Computed values

formula  case  theory  remark  IAO atomic charge of silicon in the electronic ground state [e]
Si3N4/GaN (polar faces)  Si atom (bonded to 4 N at 1.71 to 1.78 Å; 3.4 Å from the defect's centre; 3.2 Å into the amorphous Si3N4 from the interface at the N face (000-1) of GaN) at an N vacancy (charge +3; 4.0 Å into the amorphous Si3N4 from the interface at the N face (000-1) of GaN) in a stack  HSE06  one small model of the interface  1.44
monoclinic HfO2(001) on amorphous SiO2  Si atom (bonded to 4 O at 1.57 to 1.88 Å; 1.7 Å from the defect's centre; 3.8 Å into the amorphous SiO2 from the interface) at an O vacancy (charge +2; 4.6 Å into the amorphous SiO2 from the interface) in a stack  HSE06  one small model of the interface  1.85
SiO2 on Si3N4  Si atom (bonded to 1 O at 1.64 Å and 3 N at 1.71 to 1.77 Å; 3.1 Å from the defect's centre; 1.7 Å into the amorphous Si3N4 from the interface) at an N dangling bond (backed by two Si) with Se in place of the N (charge +1; spin moment 1 μB; 4.2 Å into the amorphous Si3N4 from the interface) in a stack  HSE06  one small model of the interface  1.54
SiO2 on diamond(111)  Si atom (bonded to 4 O at 1.60 to 1.62 Å; 4.4 Å into the amorphous SiO2 from the interface) in a stack  HSE06  one small model of the interface  1.85
SiO2 on (001) silicon (model 3)  Si atom (bonded to 3 Si at 2.32 to 2.36 Å; 2.1 Å from the defect's centre; 4.6 Å into the Si from the interface) at a Si vacancy (charge -2; 3.4 Å into the Si from the interface) in a stack  HSE06  one small model of the interface  -0.17
HfO2/SiO2/(001) Si heterostructure  Si atom (bonded to 1 O at 1.66 Å and 2 Si at 2.31 to 2.32 Å; 0.0 Å from the defect's centre; 0.6 Å into the Si from the Si/SiO2 interface at the channel's upper face) at a Si dangling bond (backed by two Si and one O) (charge 0; spin moment 1 μB; 0.6 Å into the Si from the Si/SiO2 interface at the channel's upper face) in a stack  HSE06  one small model of the interface  0.52
SiO2/Si0.5Ge0.5(001) system with the in-plane lattice parameter fixed to that of Si  Si atom (bonded to 3 O at 1.63 to 1.66 Å and 1 Si at 2.56 Å; 1.4 Å from the defect's centre; 3.2 Å into the amorphous SiO2 from the interface) at an O vacancy (charge 0; 2.2 Å into the amorphous SiO2 from the interface) in a stack  HSE06  one small model of the interface; the alloy is an ordered stand-in  1.40
SiO2 (nitrided) on SiC (4H polytype, (11-20) plane)  Si atom (bonded to 1 O at 1.61 Å, 2 N at 1.72 to 1.87 Å and 1 C at 1.86 Å; 2.0 Å from the defect's centre; 0.7 Å into the 4H-SiC from the interface) at interstitial H (charge +1; 1.9 Å into the 4H-SiC from the interface) in a stack  HSE06  one small model of the interface  1.49
SiO2/Si0.75Ge0.25(110) system with the in-plane lattice parameter fixed to that of Si  Si atom (bonded to 3 Si at 2.35 to 2.37 Å; 0.0 Å from the defect's centre; 0.6 Å into the Si0.75Ge0.25 from the interface) at a Si dangling bond (backed by three Si, a centre of the Pb family) (charge -1; 0.6 Å into the Si0.75Ge0.25 from the interface) in a stack  HSE06  one small model of the interface  -0.35
a-SiO2/a-InGaZnO4 stack (model 2)  Si atom (bonded to 3 O at 1.58 Å and 1 H at 1.61 Å; bonded to the added H; 5.1 Å into the amorphous SiO2 from the interface) at an O vacancy with added H (charge +1; 5.7 Å into the amorphous SiO2 from the interface) in a stack  HSE06  one small model of the interface  1.78
orthorhombic Hf0.5Zr0.5O2(100) on amorphous SiO2  Si atom (bonded to 4 O at 1.58 to 1.69 Å; 6.6 Å from the defect's centre; 0.9 Å into the amorphous SiO2 from the interface) at an O vacancy with added H (charge +3; 1.4 Å into the amorphous SiO2 from the interface) in a stack  HSE06  one small model of the interface; the alloy is an ordered stand-in; includes a wider rearrangement of the stack; atoms move off their sites; the passivant doesn't stay bonded at the defect  1.77